Task: estimate the B3LYP-D4/C-PCM result for the transition state in the aqueous cleavage of the Si-O bond of Si(CH3)3-OSiH3 (a cluster model of a low-k organosilicate) by HF2⁻ with NH4⁺ (3 further explicit waters, etchant at 1 mol/L, its parts already together, direct path with no adduct; at this point: Si-F forms, Si-O breaks and H transfer).
Answer: Si-O distance (bond to the leaving group) 1.995 Å, magnitude of the imaginary frequency 169 cm-1, Si-F distance (forming bond) 1.890 Å and angle between the forming bond and the bond to the leaving group 174 degrees

Task: estimate the B3LYP-D4/C-PCM result for the first transition state in the aqueous cleavage of the Si-O bond of Si(OSi(OH)3)2F-OSi(OH)3 (a cluster model of SiO2) by acid hydrolysis with H3O⁺ (3 further explicit waters, etchant at 1 mol/L, associative path; at this point: Si-O forms).
Answer: Si-O distance (bond to the leaving group) 1.668 Å, magnitude of the imaginary frequency 124 cm-1, Si-O distance (forming bond) 2.261 Å and angle between the forming bond and the bond to the leaving group 176 degrees

Q: What does B3LYP-D4/C-PCM give for the TS2 structure on the Si–O cleavage pathway of SiF3-OSi(OH)3 (a molecular model of SiO2) reacting with HF in water (3 further explicit waters, etchant at 1 mol/L, associative path; at this point: Si-O forms and H transfer)?
A: The Si-O distance (bond to the leaving group) is 1.712 Å, the magnitude of the imaginary frequency is 54 cm-1, the Si-O distance (forming bond) is 2.644 Å and the angle between the forming bond and the bond to the leaving group is 77 degrees.

Q: What does B3LYP-D4/C-PCM give for the first saddle point along the Si–O bond-breaking path for Si(OH)3-OSi(OH)3 (SiO2 cluster model) + F⁻ in water (2 further explicit waters, etchant at 1 mol/L, associative path; at this point: Si-F forms)?
A: The Si-O distance (bond to the leaving group) is 1.648 Å, the magnitude of the imaginary frequency is 140 cm-1, the Si-F distance (forming bond) is 2.061 Å and the angle between the forming bond and the bond to the leaving group is 86 degrees.

Task: estimate the B3LYP-D4/C-PCM result for the first transition state in the aqueous cleavage of the Si-O bond of Si(OH)2F-OSiH3 (a cluster model of SiO2) by HF with acetic acid (3 further explicit waters, etchant at 1 mol/L, its parts already together, associative path; at this point: Si-F forms).
Answer: Si-O distance (bond to the leaving group) 1.618 Å, magnitude of the imaginary frequency 135 cm-1, Si-F distance (forming bond) 2.378 Å and angle between the forming bond and the bond to the leaving group 80 degrees

Task: estimate the B3LYP-D4/C-PCM result for the second transition state in the aqueous cleavage of the Si-O bond of Si(OSiH3)(OH)F-OSiH3 (a cluster model of SiO2) by HF with H3O⁺ (3 further explicit waters, etchant at 1 mol/L, its parts already together, associative path; at this point: H transfer).
Answer: Si-O distance (bond to the leaving group) 1.805 Å and magnitude of the imaginary frequency 432 cm-1

Task: estimate the B3LYP-D4/C-PCM result for the third intermediate in the aqueous cleavage of the Si-O bond of SiF3-OB(OH)3⁻ (a cluster model of borosilicate glass) by OH⁻ (3 further explicit waters, etchant at 1 mol/L, associative path; at this point: adduct) (remark: continuum solvation is poor at so high a charge).
Answer: Si-O distance (bond to the leaving group) 1.936 Å

Q: What does B3LYP-D4/C-PCM give for the fourth transition state in the aqueous cleavage of the Si-O bond of Si(NHSiH3)2(OH)-OSiH3 (a cluster model of silicon oxynitride) by H3PO4 (3 further explicit waters, etchant at 1 mol/L, associative path; at this point: 2 H transfers)?
A: The Si-O distance (bond to the leaving group) is 1.719 Å and the magnitude of the imaginary frequency is 436 cm-1.

Task: estimate the B3LYP-D4/C-PCM result for the fourth intermediate in the aqueous cleavage of the Si-O bond of SiF3-OSi(OH)3 (a cluster model of SiO2) by H3PO4 (3 further explicit waters, etchant at 1 mol/L, associative path; at this point: adduct).
Answer: Si-O distance (bond to the leaving group) 2.039 Å

Task: estimate the B3LYP-D4/C-PCM result for the second intermediate in the aqueous cleavage of the Si-O bond of SiF3-OAs(OH)2 (a cluster model of arsenic-doped oxide) by HF with H3O⁺ (3 further explicit waters, etchant at 1 mol/L, its parts already together, associative path; at this point: adduct).
Answer: Si-O distance (bond to the leaving group) 1.712 Å

Q: What does B3LYP-D4/C-PCM give for the intermediate in the aqueous cleavage of the Si-O bond of Si(CH=CH2)(OH)2-OSiH3 (a cluster model of a low-k film or a silane's monolayer) by F⁻ (3 further explicit waters, etchant at 1 mol/L, associative path; at this point: adduct)?
A: The Si-O distance (bond to the leaving group) is 1.786 Å, the Si-F distance (new bond) is 1.756 Å and the angle between the new bond and the bond to the leaving group is 175 degrees.

Task: estimate the B3LYP-D4/C-PCM result for the third transition state in the aqueous cleavage of the Si-O bond of Si(OSiH3)F2-OSiH3 (a cluster model of SiO2) by water (helped by HF) (3 further explicit waters, etchant at 1 mol/L, associative path; at this point: H transfer).
Answer: Si-O distance (bond to the leaving group) 1.645 Å and magnitude of the imaginary frequency 202 cm-1

Task: estimate the B3LYP-D4/C-PCM result for the second intermediate in the aqueous cleavage of the Si-O bond of Si(OSiH3)(CH3)2-OSiH3 (a cluster model of a low-k organosilicate) by water (3 further explicit waters, in pure water, associative path; at this point: adduct).
Answer: Si-O distance (bond to the leaving group) 1.885 Å

Q: What does B3LYP-D4/C-PCM give for the second transition state in the aqueous cleavage of the Si-O bond of Si(OH)3-OGa(OH)2(H2O) (a cluster model of a silicate of Ga) by H3PO4 (3 further explicit waters, etchant at 1 mol/L, associative path; at this point: Si-O breaks)?
A: The Si-O distance (bond to the leaving group) is 2.317 Å and the magnitude of the imaginary frequency is 138 cm-1.

Q: What does B3LYP-D4/C-PCM give for the third intermediate in the aqueous cleavage of the Si-O bond of SiF3-OSiF3 (a cluster model of SiO2) by HF with H3O⁺ (3 further explicit waters, etchant at 1 mol/L, its parts already together, associative path; at this point: adduct)?
A: The Si-O distance (bond to the leaving group) is 2.006 Å.

Task: estimate the B3LYP-D4/C-PCM result for the second transition state in the aqueous cleavage of the Si-O bond of Si(OH)3-OSn(OH)3 (a cluster model of a silicate of Sn) by HF with H3O⁺ (3 further explicit waters, etchant at 1 mol/L, its parts already together, associative path; at this point: 2 H transfers).
Answer: Si-O distance (bond to the leaving group) 1.728 Å and magnitude of the imaginary frequency 469 cm-1